{"compound": "lithium barium tungsten oxide (LiBa2WO6)", "space_group": "Fm-3m", "method": "r2SCAN", "B0 [GPa]": 89}
{"compound": "Y3Ni2RhAs3", "space_group": "Cmcm", "system": "(111) surface, no spin", "method": "r2SCAN", "surface energy σ [J m-2]": 1.42}
{"compound": "Al47PbSi16", "space_group": "I4/mmm", "method": "r2SCAN", "theoretical density [g/cm³]": 3.19, "energy above the convex hull of competing phases [meV/atom]": 186, "atomization energy per atom [eV per atom]": 3.66, "total density of states (TDOS) at EF [per eV per atom]": 0.37}
{"compound": "Li2HgSiO4", "space_group": "Pnma", "method": "r2SCAN", "volume [Å3/atom]": 11.3}
{"compound": "Sb2SBr4", "space_group": "P1", "method": "r²SCAN+rVV10", "magnetization M [μ_B/atom]": 0.00}
{"compound": "intermetallic Rh2Pd2ZnIn3", "space_group": "Pn-3m", "system": "(211) surface plane", "method": "r²SCAN+rVV10", "surface energy σ [J m-2]": 1.51}
{"compound": "Ag2BiBrClF3", "space_group": "P-1", "method": "HSE06", "volume [Å3/atom]": 24.9}
{"compound": "Ir4As3Se5", "space_group": "R3", "method": "r²SCAN+rVV10", "volume [Å3/atom]": 17.7}
{"compound": "Na8TiSb4", "space_group": "Fd-3m", "method": "r²SCANh", "theoretical min. direct gap [eV]": 1.97, "theoretical band gap including spin-orbit coupling [eV]": 1.71, "theoretical density [g/cm³]": 3.08}
{"compound": "intermetallic K2Pt3Bi3", "space_group": "P63/mcm", "method": "PBEsol", "theoretical density [g/cm³]": 7.72, "total density of states (TDOS) at EF [per eV per atom]": 1.26}
{"compound": "zinc beryllium telluride (ZnBeTe2)", "space_group": "P-4m2", "system": "interstitial H atom", "method": "r²SCAN, against HSE06's band edges", "defect donor level below the conduction band edge [eV]": 1.70, "defect acceptor level above the valence band edge [eV]": 0.84, "ionization energy of the deepest defect level, measured from the nearer band edge [eV]": 0.84, "ΔE_form(H_i, q = +1) at the VBM [eV]": 1.41}
{"compound": "Ba2O(O2)", "space_group": "I41/amd", "method": "HSEsol", "formation energy per atom [eV per atom]": -2.26}
{"compound": "BiAlB2O6", "space_group": "C2/c", "method": "G0W0 with spin-orbit coupling", "theoretical band gap Eg [eV]": 4.96}
{"compound": "Cs2SiAsP", "space_group": "C2/m", "method": "r²SCAN+rVV10", "volume [Å3/atom]": 33.5}
{"compound": "tantalum iridium boride (TaIrB)", "space_group": "Pnma", "system": "(102) surface plane", "method": "r2SCAN", "electron work function [eV]": 5.00}
{"compound": "intermetallic PdPtAu", "space_group": "P4/nmm", "method": "r2SCAN", "theoretical density [g/cm³]": 17.35, "energy above the convex hull of competing phases [meV/atom]": 29, "atomization energy per atom [eV per atom]": 4.42, "total density of states (TDOS) at EF [per eV per atom]": 0.80}
{"compound": "scandium hafnium niobium nitride (Sc2Hf5NbN8)", "space_group": "P-3m1", "system": "(10-10) surface plane", "method": "RPBE", "ΔE_ads(CO) at the RPBE level [eV]": -1.42}
{"compound": "strontium bismuth oxide (SrBi2O4)", "space_group": "C2/m", "method": "r²SCAN+rVV10, for its lowest face", "γs [J m-2]": 0.18, "E_vac − E_VBM for this surface [eV]": 4.82}
{"compound": "ReRuOs2", "space_group": "Cmcm", "method": "r2SCAN", "theoretical band gap Eg [eV]": 0.00}
{"compound": "TlCu2Se2", "space_group": "I4/mmm", "method": "r2SCAN", "B0 [GPa]": 43}
{"compound": "Cs4HfTiAs4", "space_group": "I222", "method": "HSE06", "theoretical min. direct gap [eV]": 1.03, "theoretical band gap including spin-orbit coupling [eV]": 1.02}
{"compound": "iron cobalt silicide (FeCo2Si3)", "space_group": "P212121", "system": "(010) surface plane", "method": "r2SCAN", "surface energy σ [J m-2]": 2.04}
{"compound": "defect chalcopyrite CdIn2Se4", "method": "r²SCAN+rVV10", "theoretical density [g/cm³]": 5.45, "energy above the convex hull of competing phases [meV/atom]": -25, "atomization energy per atom [eV per atom]": 3.19, "measured": "density 5.54 g/cm³ (β)"}
{"compound": "intermetallic Ti3TaNi12", "space_group": "Im-3m", "method": "r2SCAN", "magnetization M [μ_B/atom]": 0.00}